{"compound": "Cd₂Hg₂SSeTe₂", "space_group": "Pmm2", "system": "-0.75% (010) biaxial strain", "method": "DFT (PBEsol)", "a-axis lattice constant [angstrom]": 4.383, "lattice parameter b [angstrom]": 8.924, "unit-cell edge length c [angstrom]": 6.161, "crystal density [g/cc]": 6.838, "average nearest-neighbour interatomic distance [angstrom]": 2.636, "minimum first-shell distance around Se [angstrom]": 2.638}
{"compound": "F₆MgPb", "space_group": "P4/mmm", "system": "pressurized to 6 GPa", "method": "r2SCAN meta-GGA", "a-axis lattice constant [angstrom]": 4.078, "unit-cell edge length c [angstrom]": 7.874, "crystal density [g/cc]": 4.381, "average nearest-neighbour interatomic distance [angstrom]": 1.998, "minimum first-shell distance around Pb [angstrom]": 1.992, "longest Pb–neighbour distance in the first coordination sphere [angstrom]": 2.039}
{"compound": "IrPt₃", "space_group": "P4/mmm", "method": "DFT (PBE)", "a-axis lattice constant [angstrom]": 2.793, "unit-cell edge length c [angstrom]": 7.870, "crystal density [g/cc]": 21.03, "average nearest-neighbour interatomic distance [angstrom]": 2.755, "minimum first-shell distance around Pt [angstrom]": 2.743, "longest Pt–neighbour distance in the first coordination sphere [angstrom]": 2.834}
{"compound": "Al₃B₆FeO₁₅", "space_group": "R3", "method": "PBE+U", "a-axis lattice constant [angstrom]": 11.75, "unit-cell edge length c [angstrom]": 6.564}
{"compound": "AgLaPb₅", "space_group": "P4/mmm", "system": "-0.75% (001) biaxial strain", "method": "DFT (PBEsol)", "a-axis lattice constant [angstrom]": 4.960, "unit-cell edge length c [angstrom]": 8.120, "crystal density [g/cc]": 10.66, "average nearest-neighbour interatomic distance [angstrom]": 3.119, "minimum first-shell distance around La [angstrom]": 3.449, "longest La–neighbour distance in the first coordination sphere [angstrom]": 4.060}
{"compound": "NiHgSi4", "space_group": "P4/mmm", "system": "at 6 GPa", "method": "DFT (PBE)", "a-axis lattice constant [angstrom]": 3.612, "unit-cell edge length c [angstrom]": 7.445, "crystal density [g/cc]": 6.352, "average nearest-neighbour interatomic distance [angstrom]": 2.429, "average nearest-neighbor distance at the 8-coordinate Hg site [angstrom]": 2.873}
{"compound": "marcasite-type FeSe2", "space_group": "Pnnm", "system": "+2.4% uniaxial strain along [010]", "method": "DFT (PBE)", "remark": "doubtful", "a-axis lattice constant [angstrom]": 4.787, "lattice parameter b [angstrom]": 5.914, "unit-cell edge length c [angstrom]": 3.588, "crystal density [g/cc]": 6.990, "average nearest-neighbour interatomic distance [angstrom]": 2.380, "minimum first-shell distance around Fe [angstrom]": 2.380, "experiment": "FeSe2 (oP6, Pnnm): a = 4.8 Å (on the paper's own axes); unstrained FeSe2 (ferroselite, Pnnm): density 7.134 g/cm³ (298 K, X-ray cell volume)"}
{"compound": "MgO₃Zr", "space_group": "Cm", "system": "-3.6% (001) biaxial strain", "method": "r2SCAN meta-GGA", "a-axis lattice constant [angstrom]": 14.53, "lattice parameter b [angstrom]": 3.095, "unit-cell edge length c [angstrom]": 7.906, "crystal density [g/cc]": 4.698, "average nearest-neighbour interatomic distance [angstrom]": 2.006, "minimum first-shell distance around Zr [angstrom]": 1.975}
{"compound": "Ge₄Si₃Sn", "space_group": "P3m1", "system": "+3.6% (0001) biaxial strain", "method": "DFT (PBE)", "a-axis lattice constant [angstrom]": 4.203, "unit-cell edge length c [angstrom]": 26.58, "crystal density [g/cc]": 4.032, "average nearest-neighbour interatomic distance [angstrom]": 2.494, "minimum first-shell distance around Sn [angstrom]": 2.629, "longest Sn–neighbour distance in the first coordination sphere [angstrom]": 2.692}
{"compound": "HfO₆SnSr₂", "space_group": "P4/mmm", "method": "DFT (PBEsol)", "a-axis lattice constant [angstrom]": 4.096, "unit-cell edge length c [angstrom]": 8.130, "crystal density [g/cc]": 6.919, "average nearest-neighbour interatomic distance [angstrom]": 2.201, "minimum first-shell distance around Hf [angstrom]": 2.048, "longest Hf–neighbour distance in the first coordination sphere [angstrom]": 2.052}
{"compound": "SrMnNiF7", "space_group": "C2", "method": "PBE+U", "a-axis lattice constant [angstrom]": 10.58, "lattice parameter b [angstrom]": 9.605, "unit-cell edge length c [angstrom]": 5.667, "cell angle beta (conventional cell) [degrees]": 115.9}
{"compound": "HfO₄Zr", "space_group": "P2₁/c", "method": "DFT (PBEsol)", "a-axis lattice constant [angstrom]": 5.816, "lattice parameter b [angstrom]": 4.838, "unit-cell edge length c [angstrom]": 5.815, "crystal density [g/cc]": 7.337, "average nearest-neighbour interatomic distance [angstrom]": 2.085, "cell angle beta (conventional cell) [degrees]": 112.6}